a-InGaZnO₄, bare surface, band of the rock of CH3 bonded to Al (mixed with the rock of CH3 bonded to Ga; the highest in wavenumber of 4 such; one mode per cell) at the reacting site before the step AlMe2* → AlMe* + Me* (earlier: AlMe3 monomer dissociates at its bond to Me), lateral cell size 1.2 nm² by r²SCAN+rVV10 (remark: not checked against measurements; one small patch, and a learned potential made the glass) → infrared intensity (per cell, field normal to the surface) 3.7 km/mol
bixbyite In2O3 in Ia-3, Al on In's site next to Ga on In's site, charge +1, spin 1/2, on the In site with 6 O at a mean 2.18 Å and the In site with 6 O at a mean 2.19 Å, about C1 symmetry, nucleus: In with 6 O at 2.09 to 2.36 Å, 4.77 Å from the atom with the most spin by HSE06 hybrid DFT (remark: the isotropic part lacks core polarization) → isotropic ¹¹⁵In hyperfine coupling a -44.6 MHz, axial ¹¹⁵In hyperfine coupling b (A∥ = a + 2b) 2.02 MHz
interstitial K in amorphous W₂C, relaxation started from the biggest holes in the network, averaged over sites by r2SCAN meta-GGA (remark: a learned potential made the glass) → Bader charge of K (at rest) 0.55 e, Bader volume of K (at rest) 13.2 Å³, magnetic moment of K (at rest) 0 μB, distance from K to its nearest atom (at rest) 2.46 Å
As₂Se₃ glass, one HF molecule, at one supercell's bottleneck, with a closest H–Se contact of 2.44 Å and its centre 2.54 Å from the nearest atom of the empty host by r²SCAN on r²SCAN+rVV10 geometries (remark: not checked against measurements; a learned potential made the glass) → barrier to permeation (highest point of the easiest path through the glass, relative to the free gas) 0.20 eV, barrier to diffusion (highest point of the easiest path through the glass, relative to the lowest site) 0.63 eV
monoclinic HfO₂ in P2₁/c, no. 14, interstitial H neighboring Ti incorporated on the Hf sublattice (Hᵢ–Ti_Hf), total magnetization (μB): 0 for q = -1, 1 for q = -2, metastable minimum for q = -2 by HISS (remark: one charge is never the lowest (negative U); the pair isn't bound at some charges; one vibration describes it poorly; such barriers missed their lab check, and real ones can be far lower) → classical capture barrier from the configuration-coordinate curves (electron capture at charge -1) 0.13 eV, Marcus capture barrier (electron capture at charge -1) 0.02 eV
alpha-Al2O3 in R-3c, Zr on Al's site next to Zr on Al's site, charge -1, spin 1/2, about Ci symmetry, nucleus: Zr with 6 O at 2.07 to 2.23 Å, part of the defect and with the most spin, mean of 2 alike by DD-PBE0 on HSE06 geometries (remark: hardly checked against measurements for such a metal; the orbital term is left out, and may be large; the isotropic part lacks core polarization) → axial ⁹¹Zr hyperfine coupling b (A∥ = a + 2b) 10.8 MHz
reaction chd* → cyclo[CH2CHCHCHCHCH]* + H* on Ru(0001) precovered with 2.5 acac per nm², 1.59 nm² cell, acac: acetylacetonate, chd: 1,3-cyclohexadiene by harmonic transition-state theory on optB88-vdW//rev-vdW-DF2 (remark: the same calculation in rev-vdW-DF2 missed its lab check on clean surfaces' barriers; any barrier to entering the layer is left out; may be too fast, as any rise to the separated fragments isn't counted) → log10 of the reaction probability per collision from the gas (300 °C, if the layer doesn't block it) 0.0
CdTe, In incorporated on the Cd sublattice neighboring Ag incorporated on the Cd sublattice (In_Cd–Ag_Cd), in the q = 0 charge state by r2SCAN meta-GGA (remark: such values missed their lab check, which had only other elements) → initial-state Te 3d binding-energy shift from the perfect crystal (one atom 1.6 Å from the defect's centre) 0.16 eV, initial-state Te 3d binding-energy shift from the perfect crystal (mean over 2 atoms 3.6 Å from the defect's centre) -0.25 eV, initial-state Te 3d binding-energy shift from the perfect crystal (mean over 2 atoms 3.7 Å from the defect's centre) 0.33 eV, initial-state Cd 3d binding-energy shift from the perfect crystal (mean over 4 atoms 4.0 Å from the defect's centre) 0.00 eV, initial-state Te 3d binding-energy shift from the perfect crystal (one atom 4.8 Å from the defect's centre) -0.28 eV, initial-state Te 3d binding-energy shift from the perfect crystal (one atom 4.9 Å from the defect's centre) 0.36 eV
α-cristobalite SiO2(101) with 4.9 single silanols per nm², reaction O-H* + Co(iPr-amd)2 → O-Co(iPr-amd)* + HiPr-amd (first ligand exchange; iPr-amd = N,N'-diisopropylacetamidinato), 1.63 nm² cell by r²SCAN+rVV10 → length of the new Co-O bond in the product 1.86 Å
an O vacancy near the interface of SiO2 on the polar faces of 4H-SiC, 3.1 Å into the amorphous SiO2 from interface 1, the Si face, (0001), of 4H-SiC against SiO2, total charge 0, reaction: Si-Si + NH3 → Si-NH2 + H-Si by r²SCAN+rVV10 (remark: one path at one site in one model; the bonds that change differ from those named; an end point may not be fully relaxed; the reactants have a lower arrangement; not checked against measurements) → forward barrier 1.09 eV
alpha-Ga2O3 in R-3c, Li on Ga's site by HSE06 hybrid DFT (remark: a further charge may be stable) → lowest stable charge -2 e
HfO₂ on InGaZn₄O₇ (both amorphous), O atom (bonded to 3 Hf at 2.03 to 2.19 Å; 3.1 Å from the defect's centre; 3.4 Å into the amorphous HfO2 from the interface) at an O vacancy with added H (charge +3; 5.1 Å into the amorphous HfO2 from the interface) in a stack by HSE06 hybrid DFT (remark: one small model of the interface; includes a wider rearrangement of the stack; atoms move off their sites; the passivant doesn't stay bonded at the defect; the defect has rebonded away from its first site) → intrinsic-atomic-orbital (IAO) charge of O (ground state) -0.75 e
adsorbate-free Al (111) facet, surface Al atom (bonded to 8 Al, and to Mo of the adsorbate; 0.1 Å below the adsorbate-free surface's top heavy atom) beside reacted MoF6 (split into F4Mo (on Al) and 2 × F (on Al)), surface coverage 0.91 nm⁻² by r²SCAN ΔSCF on r²SCAN+rVV10 geometries (remark: its lab check passed, but had no case like this; other products may be lower) → core-level Al 2p3/2 binding energy (from the Fermi level, calibrated to one measured line) 72.23 eV, core-level Al 2p3/2 binding-energy shift (relative to the substrate's own line) -0.43 eV, initial-state part of the Al 2p3/2 shift (relative to the substrate's own line) -0.52 eV, final-state (screening) part of the Al 2p3/2 shift (relative to the substrate's own line) 0.09 eV
slab of AlN(101̄0) with one NH₂ adsorbed at each top-layer Al site and one H at each top-layer N site, etch step *Al + *NH + HF(g) + H2O(g) → *Al-F + *NH-H + H2O(g) (HF splitting its H-F bond over Al and NH, with H2O as the proton's relay), periodic slab with a lateral area of 0.93 nm² by HSE06-D3(BJ)//r²SCAN+rVV10 (remark: not checked against measurements; other bonds change too) → reaction energy (from the separated reactants to the separated products) -0.69 eV
gaseous GaCl3(SMe2), name: trichloro(dimethyl sulfide)gallium by binary-encounter-Bethe (BEB) theory on Hartree-Fock orbitals with an ωB97M-V threshold (remark: this method missed its lab check) → peak total electron-impact ionization cross section 20.2 Å²
θ-TaN(0001), with a full layer of NH in the places of the next N, reaction N-Ta(NMe2)4* + N → N-Ta(NMe2)3(NMeCH2)* + NH (hydrogen abstraction by a radical; following N-H* + Ta(NMe2)5 → N-Ta(NMe2)4* + HNMe2; the grafted Ta is bonded to one N of the surface), 0.89 nm² cell by r²SCAN+rVV10 (remark: not checked against measurements) → activation barrier (from the adsorbed state) 0.58 eV, reverse barrier (from the adsorbed products) 1.04 eV
GaN, Sc incorporated on the Ga sublattice neighboring Li incorporated on the Ga sublattice (Sc_Ga–Li_Ga), charge -2, Cs symmetry, local vibrational mode: the highest of 9, mostly of atoms other than the defect's Li by HSE06 at r²SCAN's lattice (remark: may lie within the host's longitudinal optical band) → harmonic wavenumber 768 cm-1
gaseous NbF5(SMe2), name: (dimethyl sulfide)pentafluoroniobium by G0W0@ωB97X-D3(BJ)//ωB97X-D3(BJ) (remark: not checked against measurements) → binding energy of occupied level 7 (counted from the highest, with levels of like energy grouped) 15.4 eV, binding energy of occupied level 8 (counted from the highest, with levels of like energy grouped) 15.7 eV, binding energy of occupied level 9 (counted from the highest, with levels of like energy grouped) 16.1 eV, binding energy of occupied level 10 (counted from the highest, with levels of like energy grouped) 16.2 eV, binding energy of occupied level 11 (counted from the highest, with levels of like energy grouped) 16.4 eV, binding energy of occupied level 12 (counted from the highest, with levels of like energy grouped) 16.7 eV
Ge diffusion along the coincidence interface between Rh (111) and the Al-terminated (0001) face of α-Al₂O₃, lattices matched 3:1 by surface cells, in-plane rotation 30°, Al₂O₃ lattice strained to fit by -2.2% and -2.2% by r2SCAN meta-GGA (remark: this method missed its lab check; an idealized interface; the cell's two interfaces act on each other across the thin layer) → segregation energy from its most stable site in bulk Rh (negative if bound) -0.35 eV
BAs (F-43m) with Ge on 3.12% of the B sites (1.1×10²¹ cm⁻³), periodic array of neutral dopants, at the undoped r2SCAN lattice, no spin-orbit coupling by TASK on r²SCAN geometries (remark: not checked against measurements) → Fermi level above the conduction band edge (undoped host with as many electrons in rigid bands) 0.313 eV, density of states at the Fermi level (undoped host with as many electrons in rigid bands) 6.2e+21 per eV per cm³
grain boundary diffusion of Cl along the Σ3(112)[11̄0] symmetric tilt boundary of fcc Ir by GGA-PBEsol (remark: the same calculation in r2SCAN missed its lab check) → migration barrier of the pair of substitutional Cl and a vacancy on Ir sites (along [1-10]) 2.08 eV, migration barrier of the pair of substitutional Cl and a vacancy on Ir sites (along [11-1]) 2.23 eV, migration barrier of the Cl interstitial or interstitialcy (along [1-10]) 0.82 eV, migration barrier of the Cl interstitial or interstitialcy (along [11-1]) 3.24 eV
MoSi₂ in I4/mmm, no. 139, dissolved K, chemical potentials bounded by the elemental phases or spontaneous vacancy formation, competing compounds not considered by PBEsol on r²SCAN geometries (remark: the same calculation in r2SCAN missed its lab check; may not be converged with the cell's size; this route is in doubt) → equilibrium activation energy of diffusion by Si vacancies, from its most stable site (Mo-rich) 1.99 eV, equilibrium activation energy of diffusion by Si vacancies, from its most stable site (Si-rich) 2.90 eV
oxygen vacancy (V_O) in a-SnO₂, site average by HSE06 hybrid DFT (remark: a learned potential made the glass; not checked against measurements; the RPA puts such levels lower in energy; some of its traps are shallow in r2SCAN, and may ionise in a larger cell; at some sites another trap is over 1 eV lower) → transition level below conduction band (+2/0) -0.76 eV, transition level below conduction band (+2/0, after any downhill hop at each charge) -0.87 eV, transition level below conduction band (+2/0, with both charges kept at one site) -0.44 eV
sixfold-coordinated site on GaF₃(011̄2), reaction Ga(OCH3)* + F* + CH3OH(g) → Ga(OCH3)2* + HF(g) at a top Ga atom (originally bonded to 6 F), lateral cell area of 2.01 nm² by RPBE//r²SCAN+rVV10 (remark: not checked against measurements; a state may be metastable) → reaction energy of the ligand's uptake 0.37 eV
adsorbed CH₃CHCHC(CH₃)O on Al-terminated Ni₂Al₃(101̄1) by RPBE//rev-vdW-DF2 (remark: the same calculation in rev-vdW-DF2 missed its lab check) → adsorption energy (negative if bound) -2.00 eV, formation energy (against CH4(g), H2O(g) and H2(g)) 3.96 eV
cubic diamond (C), interstitial H neighboring a substitutional Mg dopant (Hᵢ–Mg_C), M_tot = 1 μ_B at q = 0, M_tot = 0 μ_B at q = -1 by HSE06 hybrid DFT (remark: such energies were too low in their lab check) → vertical emission energy if radiative (electron capture at charge 0) 3.11 eV, vertical photoionization energy (electron release from charge -1) 3.39 eV, vertical emission energy if radiative (hole capture at charge -1) 1.91 eV, vertical photoionization energy (hole release from charge 0) 2.18 eV
gas-phase protolysis Co(EtCp)2 + HI → Co(EtCp)I + EtCpH, EtCpH: 1-ethylcyclopentadiene by r²SCAN-D4//ωB97X-D3(BJ) (remark: the same calculation in ωB97M-V missed its lab check on activation energies) → transition-state enthalpy at 298 K (relative to the separated reactants, doublet path, step 1 of 2) 9.8 kJ/mol
hydroxylated hexagonal La2O3(0001), with 10.0 OH per nm², surface O atom (bonded to 3 La, and to Al of the adsorbate; 0.3 Å below the adsorbate-free surface's top heavy atom) beside the adsorbed product of the step O-AlMeCl* + H2O → O-AlCl(OH)* + CH4 (earlier: AlMe2Cl monomer binds at O-H and loses Me as CH4), coverage 0.83 per nm² by r²SCAN+rVV10 (remark: one of several forms of this termination; the surface is metastable, as it has a lower form; the product may have lower forms) → shortest bond length O-La 2.43 Å, longest bond length O-La 3.12 Å, bond length O-Al (to the adsorbate) 1.72 Å
SiH₃* on CO-precovered Ni-terminated δ-Ni₂Si(100) (cell axes ordered b < a < c, 5.7 CO per nm²), simulation cell of 1.05 nm² in the surface plane by rev-vdW-DF2 (remark: this method missed its lab check on clean surfaces; the layer rearranges into a higher form than its reference, and a lower one may exist) → formation energy (against SiH4(g) and H2(g)) -1.13 eV, change in adsorption energy from the clean surface (positive if weaker) 0.74 eV
Ge, substitutional S dopant neighboring a substitutional Ga dopant (S_Ge–Ga_Ge), at the measured lattice, charge 0, spin 1/2, about C3v symmetry, nucleus: Ge with 4 Ge at 2.45 to 2.46 Å, 9.78 Å from the atom with the most spin, mean of 3 alike by HSE06 hybrid DFT (remark: the cell is far too small for this state; sensitive to the k-mesh; rough, as it's sensitive to the k-mesh; the isotropic part lacks core polarization) → principal ⁷³Ge hyperfine value (smallest in size) -6.48 MHz, principal ⁷³Ge hyperfine value (middle in size) -6.49 MHz, principal ⁷³Ge hyperfine value (largest in size) -6.78 MHz
the gas-phase ligand exchange MoO2F2 + TiCl4 → MoO2ClF + TiCl3F by PW6B95-D3(BJ)//ωB97X-D3(BJ) (remark: not checked against measurements) → reaction enthalpy at 298 K -23.4 kJ/mol
H-decorated V_O near the interface between SiO₂ and the polar GaN surfaces, amorphous SiO₂ on GaN(0001) (Ga face), interface no. 1, 1.2 Å from the interface into the SiO₂ by TASK (remark: one site in one model; includes a wider rearrangement of the stack; the same calculation in HSE06 missed its lab check) → transition level above valence band of GaN (+1/-1) 2.30 eV